Relaxed structures from a DFT study of these cases:
- H2O adsorbed on a full inhibitor layer of 1,2,4-triazole (bound by triazole + OH* → C2H2N3* + H2O; 4.2 per nm²) on amorphous HfO2 with 6.7 OH per nm²
- the reaction C2H2N3* + H2O → triazole + OH* at a full inhibitor layer of 1,2,4-triazole (bound by triazole + OH* → C2H2N3* + H2O; 4.2 per nm²) on amorphous HfO2 with 6.7 OH per nm²

They can include metastable forms and reference structures, such as a clean host or a free molecule. Learned potentials proposed many of the starting structures, and made any amorphous part.

A slab (C10H21Hf28N15O59), relaxed in r2SCAN+rVV10 with the first 49 atoms held:
133
Lattice="11.0452 0 0 -0.3012 10.8186 0 0 0 30" pbc="T T F"
H 3.936 6.808 6
O 4.147 7.473 6.655
H 0.503 1.544 7.021
H 2.618 3.776 7.005
O 1.034 0.885 7.479
O 1.971 3.436 7.627
H 6.892 8.544 7.691
O 1.544 9.102 7.87
O 9.528 8.735 8.066
Hf 3.057 7.979 8.209
H 4.377 10.627 8.22
O 2.018 6.307 8.3
O 4.565 9.685 8.312
O 6.901 8.257 8.61
Hf -0.088 9.996 8.559
O 10.165 4.413 8.75
Hf 2.333 1.742 8.914
O 4.261 1.958 8.916
Hf 1.026 4.792 8.981
H 6.879 6.044 8.958
O 9.872 0.572 9.287
O 6.962 5.309 9.578
O 7.571 2.533 9.751
Hf 8.725 8.243 9.782
O 1.72 0.124 9.932
Hf 5.617 9.168 10.042
O 1.548 3.061 10.13
Hf 8.717 4.309 10.109
O 3.958 7.954 10.117
Hf 5.618 2.347 10.356
O 9.403 6.454 10.389
O 10.53 9.066 10.431
O 5.564 0.263 10.567
Hf 8.797 1.012 10.78
O 7.66 9.826 10.836
O 0.983 5.385 10.872
O 5.046 4.194 10.951
O 6.887 7.56 10.973
O 9.74 2.813 11.216
Hf 6.206 5.764 11.69
O 1.466 8.172 11.661
Hf 0.733 10.249 11.7
Hf -0.152 6.857 11.828
Hf 0.517 3.438 11.92
O 7.726 4.499 11.956
O 4.279 2.079 12.061
O 6.846 1.814 12.203
Hf 3.387 7.977 12.179
O 5.192 9.052 12.168
O 10.011 0.175 12.213
O 1.051 1.478 12.325
O 4.178 6.135 12.383
O 10.311 5.048 12.635
O 2.841 10.194 12.576
Hf 5.131 0.291 12.687
Hf 3.986 3.927 12.768
O 9.379 8.123 12.758
Hf 7.359 8.716 12.78
O 2.078 4.079 13.198
O 6.815 6.858 13.413
Hf 7.567 3.14 13.539
O 5.804 4.372 13.594
O 6.645 10.473 13.611
O 0.448 9.896 13.695
Hf 10.804 1.048 13.937
O 0.364 6.902 13.929
O -0.002 3.112 14.075
O 8.885 1.731 14.151
O 3 8.162 14.265
H 5.78 4.736 14.546
O 8.276 4.782 14.637
O 4.368 0.259 14.686
O 3.885 2.981 14.672
Hf 10.273 5.097 14.666
Hf 10.102 8.566 14.7
Hf 2.207 10.09 14.751
O 7.95 8.736 14.896
O 1.626 1.172 15.047
H 4.614 7.858 15.007
O 6.597 2.057 15.062
Hf 7.951 0.247 15.244
Hf 1.869 3.217 15.155
Hf 7.425 6.616 15.337
O 9.624 10.506 15.294
Hf 1.825 6.896 15.445
O 5.455 7.996 15.496
O 1.033 5.026 15.631
O 3.528 5.877 15.599
H 5.549 8.953 15.636
O 9.476 6.804 15.651
O 0.87 8.668 15.829
Hf 4.884 1.736 15.982
O 6.111 5.203 15.978
N 10.017 3.676 16.553
O 6.087 10.811 16.563
N 0.02 2.793 16.738
H 7.933 3.429 16.745
C 8.917 2.993 16.825
O 3.29 3.336 16.955
N 2.622 10.317 17.007
C 10.5 1.647 17.09
N 9.146 1.7 17.13
Hf 4.536 5.258 17.101
H 0.029 0.756 17.285
H 6.017 10.354 17.413
N 3.756 0.476 17.476
N 7.013 7.191 17.57
N 1.836 6.68 17.726
H 2.958 3.083 17.826
H 8.296 8.836 17.89
N 5.78 2.492 18.003
H 1.209 9.117 18.007
N 5.748 6.926 18.057
C 7.344 8.365 18.093
C 1.964 9.874 18.086
H -0.147 7.1 18.321
N 2.883 6.115 18.411
N 5.493 3.744 18.502
C 0.827 6.722 18.596
C 3.549 0.529 18.796
H 7 0.949 18.808
C 5.427 7.977 18.815
C 6.597 1.943 18.91
N 6.39 8.908 18.864
N 2.329 10.478 19.219
H 4.477 8.061 19.322
H 4.088 1.205 19.442
C 6.171 3.84 19.648
C 2.414 5.882 19.645
N 1.141 6.242 19.804
N 6.859 2.739 19.949
H 6.153 4.736 20.253
H 3.026 5.446 20.421

A slab (C10H21Hf28N15O59), relaxed in r2SCAN+rVV10 with the first 49 atoms held:
133
Lattice="11.0452 0 0 -0.3012 10.8186 0 0 0 30" pbc="T T F"
H 3.936 6.808 6
O 4.147 7.473 6.655
H 0.503 1.544 7.021
H 2.618 3.776 7.005
O 1.034 0.885 7.479
O 1.971 3.436 7.627
H 6.892 8.544 7.691
O 1.544 9.102 7.87
O 9.528 8.735 8.066
Hf 3.057 7.979 8.209
H 4.377 10.627 8.22
O 2.018 6.307 8.3
O 4.565 9.685 8.312
O 6.901 8.257 8.61
Hf -0.088 9.996 8.559
O 10.165 4.413 8.75
Hf 2.333 1.742 8.914
O 4.261 1.958 8.916
Hf 1.026 4.792 8.981
H 6.879 6.044 8.958
O 9.872 0.572 9.287
O 6.962 5.309 9.578
O 7.571 2.533 9.751
Hf 8.725 8.243 9.782
O 1.72 0.124 9.932
Hf 5.617 9.168 10.042
O 1.548 3.061 10.13
Hf 8.717 4.309 10.109
O 3.958 7.954 10.117
Hf 5.618 2.347 10.356
O 9.403 6.454 10.389
O 10.53 9.066 10.431
O 5.564 0.263 10.567
Hf 8.797 1.012 10.78
O 7.66 9.826 10.836
O 0.983 5.385 10.872
O 5.046 4.194 10.951
O 6.887 7.56 10.973
O 9.74 2.813 11.216
Hf 6.206 5.764 11.69
O 1.466 8.172 11.661
Hf 0.733 10.249 11.7
Hf -0.152 6.857 11.828
Hf 0.517 3.438 11.92
O 7.726 4.499 11.956
O 4.279 2.079 12.061
O 6.846 1.814 12.203
Hf 3.387 7.977 12.179
O 5.192 9.052 12.168
O 10.01 0.176 12.214
O 1.051 1.477 12.326
O 4.178 6.135 12.384
O 10.311 5.048 12.636
O 2.841 10.194 12.576
Hf 5.131 0.291 12.687
Hf 3.987 3.927 12.767
O 9.379 8.123 12.758
Hf 7.359 8.715 12.779
O 2.078 4.079 13.197
O 6.816 6.858 13.413
Hf 7.567 3.141 13.539
O 5.805 4.373 13.594
O 6.644 10.472 13.613
O 0.447 9.895 13.696
Hf 10.804 1.048 13.937
O 0.363 6.903 13.929
O -0.002 3.112 14.074
O 8.885 1.731 14.152
O 2.999 8.162 14.265
H 5.78 4.735 14.547
O 8.277 4.782 14.637
O 4.368 0.259 14.685
O 3.886 2.983 14.673
Hf 10.274 5.098 14.666
Hf 10.101 8.566 14.701
Hf 2.207 10.09 14.751
O 7.949 8.735 14.897
O 1.626 1.171 15.047
H 4.616 7.844 15.011
O 6.598 2.059 15.062
Hf 7.951 0.249 15.244
Hf 1.87 3.216 15.154
Hf 7.425 6.614 15.337
O 9.624 10.506 15.294
Hf 1.824 6.897 15.446
O 5.457 7.993 15.496
O 1.035 5.027 15.63
O 3.53 5.884 15.603
H 5.551 8.953 15.611
O 9.476 6.804 15.652
O 0.868 8.668 15.83
Hf 4.886 1.736 15.982
O 6.112 5.2 15.979
O 6.39 -0.001 16.563
N 10.02 3.678 16.553
N 0.023 2.795 16.738
H 7.936 3.431 16.747
C 8.92 2.995 16.827
O 3.289 3.334 16.954
N 2.622 10.318 17.006
C 10.503 1.649 17.092
N 9.149 1.702 17.133
Hf 4.536 5.254 17.101
H 0.033 0.758 17.287
H 6.013 10.352 17.409
N 3.758 0.475 17.476
N 7.012 7.187 17.572
N 1.837 6.68 17.728
H 2.955 3.083 17.826
H 8.289 8.838 17.884
N 5.78 2.494 18.004
H 1.207 9.12 18.006
N 5.745 6.922 18.057
C 7.337 8.366 18.087
C 1.964 9.875 18.085
H -0.146 7.105 18.322
N 2.881 6.107 18.411
N 5.487 3.742 18.508
C 0.827 6.722 18.596
C 3.552 0.527 18.797
H 7.007 0.953 18.801
C 5.418 7.979 18.805
C 6.6 1.943 18.909
N 6.378 8.913 18.851
N 2.331 10.477 19.219
H 4.466 8.064 19.307
H 4.093 1.202 19.442
C 2.409 5.871 19.643
C 6.164 3.835 19.656
N 1.137 6.235 19.802
N 6.857 2.736 19.952
H 6.141 4.727 20.265
H 3.019 5.429 20.418

A slab (C8H18Hf28N12O59), relaxed in r2SCAN+rVV10 with the first 49 atoms held:
125
Lattice="11.0452 0 0 -0.3012 10.8186 0 0 0 30" pbc="T T F"
H 3.936 6.808 6
O 4.147 7.473 6.655
H 0.503 1.544 7.021
H 2.618 3.776 7.005
O 1.034 0.885 7.479
O 1.971 3.436 7.627
H 6.892 8.544 7.691
O 1.544 9.102 7.87
O 9.528 8.735 8.066
Hf 3.057 7.979 8.209
H 4.377 10.627 8.22
O 2.018 6.307 8.3
O 4.565 9.685 8.312
O 6.901 8.257 8.61
Hf -0.088 9.996 8.559
O 10.165 4.413 8.75
Hf 2.333 1.742 8.914
O 4.261 1.958 8.916
Hf 1.026 4.792 8.981
H 6.879 6.044 8.958
O 9.872 0.572 9.287
O 6.962 5.309 9.578
O 7.571 2.533 9.751
Hf 8.725 8.243 9.782
O 1.72 0.124 9.932
Hf 5.617 9.168 10.042
O 1.548 3.061 10.13
Hf 8.717 4.309 10.109
O 3.958 7.954 10.117
Hf 5.618 2.347 10.356
O 9.403 6.454 10.389
O 10.53 9.066 10.431
O 5.564 0.263 10.567
Hf 8.797 1.012 10.78
O 7.66 9.826 10.836
O 0.983 5.385 10.872
O 5.046 4.194 10.951
O 6.887 7.56 10.973
O 9.74 2.813 11.216
Hf 6.206 5.764 11.69
O 1.466 8.172 11.661
Hf 0.733 10.249 11.7
Hf -0.152 6.857 11.828
Hf 0.517 3.438 11.92
O 7.726 4.499 11.956
O 4.279 2.079 12.061
O 6.846 1.814 12.203
Hf 3.387 7.977 12.179
O 5.192 9.052 12.168
O 10.042 0.182 12.196
O 1.061 1.51 12.366
O 4.173 6.133 12.36
O 10.284 5.032 12.584
O 2.831 10.168 12.567
Hf 5.152 0.285 12.7
Hf 3.991 3.937 12.746
O 9.384 8.102 12.787
Hf 7.333 8.748 12.811
O 2.06 4.126 13.192
O 6.761 6.878 13.467
Hf 7.548 3.115 13.559
O 5.806 4.401 13.564
O 6.621 10.467 13.628
O 0.45 9.9 13.706
O 0.397 6.822 13.909
Hf 10.788 1.049 13.966
O 8.878 1.732 14.124
O -0.024 3.131 14.164
O 2.947 8.134 14.285
H 5.768 4.789 14.506
O 3.902 2.966 14.61
Hf 10.307 5.091 14.568
O 4.293 0.26 14.655
O 8.355 4.695 14.727
Hf 10.088 8.579 14.715
Hf 2.198 10.047 14.75
O 7.916 8.662 14.926
O 1.567 1.253 15.122
O 6.555 2.11 15.062
Hf 1.935 3.261 15.085
Hf 7.515 6.581 15.312
O 9.617 10.482 15.253
Hf 7.957 0.337 15.379
Hf 1.797 6.851 15.432
O 3.391 5.63 15.481
O 9.537 6.77 15.648
O 0.88 4.924 15.785
O 0.843 8.608 15.827
O 6.077 5.287 15.909
Hf 4.854 1.694 15.972
O 6.197 0.007 16.496
H 5.417 9.993 16.499
O 3.26 3.266 16.912
O 8.646 1.229 16.996
Hf 4.488 5.21 17.004
N 2.528 10.323 17
N 6.694 7.47 17.263
N 3.652 0.485 17.477
H 8.283 1.831 17.644
N 1.885 6.694 17.715
H 2.955 2.966 17.778
N 5.468 7.081 17.775
H 8.007 9.024 17.854
N 5.682 2.468 17.992
C 7.077 8.498 18.02
H 1.02 9.208 17.958
C 1.796 9.939 18.056
H -0.044 7.3 18.334
N 5.477 3.752 18.433
N 2.848 5.967 18.367
C 0.878 6.798 18.585
C 3.373 0.592 18.779
C 5.228 7.928 18.788
H 6.653 0.823 18.899
C 6.375 1.865 18.963
N 6.202 8.817 18.98
N 2.108 10.579 19.181
H 3.893 1.275 19.433
H 4.322 7.883 19.373
C 6.083 3.822 19.624
C 2.346 5.712 19.58
N 1.12 6.207 19.757
N 6.645 2.673 19.997
H 6.105 4.732 20.207
H 2.897 5.162 20.329

A slab (C8H18Hf28N12O59), relaxed in r2SCAN+rVV10 with the first 49 atoms held:
125
Lattice="11.0452 0 0 -0.3012 10.8186 0 0 0 30" pbc="T T F"
H 3.936 6.808 6
O 4.147 7.473 6.655
H 0.503 1.544 7.021
H 2.618 3.776 7.005
O 1.034 0.885 7.479
O 1.971 3.436 7.627
H 6.892 8.544 7.691
O 1.544 9.102 7.87
O 9.528 8.735 8.066
Hf 3.057 7.979 8.209
H 4.377 10.627 8.22
O 2.018 6.307 8.3
O 4.565 9.685 8.312
O 6.901 8.257 8.61
Hf -0.088 9.996 8.559
O 10.165 4.413 8.75
Hf 2.333 1.742 8.914
O 4.261 1.958 8.916
Hf 1.026 4.792 8.981
H 6.879 6.044 8.958
O 9.872 0.572 9.287
O 6.962 5.309 9.578
O 7.571 2.533 9.751
Hf 8.725 8.243 9.782
O 1.72 0.124 9.932
Hf 5.617 9.168 10.042
O 1.548 3.061 10.13
Hf 8.717 4.309 10.109
O 3.958 7.954 10.117
Hf 5.618 2.347 10.356
O 9.403 6.454 10.389
O 10.53 9.066 10.431
O 5.564 0.263 10.567
Hf 8.797 1.012 10.78
O 7.66 9.826 10.836
O 0.983 5.385 10.872
O 5.046 4.194 10.951
O 6.887 7.56 10.973
O 9.74 2.813 11.216
Hf 6.206 5.764 11.69
O 1.466 8.172 11.661
Hf 0.733 10.249 11.7
Hf -0.152 6.857 11.828
Hf 0.517 3.438 11.92
O 7.726 4.499 11.956
O 4.279 2.079 12.061
O 6.846 1.814 12.203
Hf 3.387 7.977 12.179
O 5.192 9.052 12.168
O 10.018 0.192 12.215
O 1.054 1.505 12.36
O 4.177 6.134 12.365
O 10.28 5.037 12.579
O 2.83 10.164 12.556
Hf 5.138 0.285 12.703
Hf 3.993 3.938 12.749
O 9.383 8.108 12.785
Hf 7.332 8.745 12.802
O 2.059 4.128 13.182
O 6.763 6.881 13.469
Hf 7.545 3.1 13.571
O 5.815 4.392 13.564
O 6.615 10.457 13.615
O 0.457 9.908 13.705
O 0.388 6.83 13.909
Hf 10.782 1.057 13.968
O -0.032 3.141 14.147
O 8.875 1.741 14.248
O 2.936 8.142 14.286
H 5.77 4.781 14.508
O 4.265 0.303 14.633
O 3.9 2.984 14.613
Hf 10.294 5.1 14.563
O 8.344 4.697 14.732
Hf 10.087 8.59 14.713
Hf 2.204 10.058 14.754
O 7.913 8.687 14.927
O 1.548 1.272 15.129
O 6.547 2.078 15.053
Hf 1.931 3.28 15.08
Hf 7.504 6.58 15.316
O 9.63 10.491 15.252
Hf 7.914 0.264 15.383
Hf 1.782 6.861 15.428
O 3.352 5.608 15.452
O 9.524 6.78 15.64
O 0.856 4.927 15.787
O 0.836 8.62 15.833
O 6.06 5.286 15.901
Hf 4.845 1.706 15.991
O 6.135 0.029 16.473
O 3.241 3.258 16.905
Hf 4.459 5.218 16.982
N 2.516 10.362 17.012
O 8.535 0.632 17.267
N 6.684 7.444 17.271
H 9.479 0.667 17.439
H 5.8 10.456 17.354
N 3.661 0.5 17.498
N 1.866 6.709 17.704
N 5.414 7.115 17.712
H 2.948 2.979 17.782
H 7.964 9.043 17.818
N 5.71 2.572 17.986
C 7.025 8.527 17.958
H 1.019 9.236 17.973
C 1.801 9.961 18.072
N 2.826 5.974 18.349
H -0.057 7.327 18.334
N 5.36 3.815 18.472
C 0.863 6.819 18.58
C 5.1 8.055 18.612
C 3.415 0.578 18.808
H 7.03 1.113 18.772
N 6.071 8.953 18.798
C 6.551 2.071 18.896
H 4.149 8.075 19.122
N 2.147 10.566 19.209
H 3.967 1.236 19.463
C 6.028 3.953 19.623
C 2.33 5.721 19.565
N 1.109 6.225 19.75
N 6.766 2.891 19.933
H 5.96 4.85 20.223
H 2.882 5.165 20.31
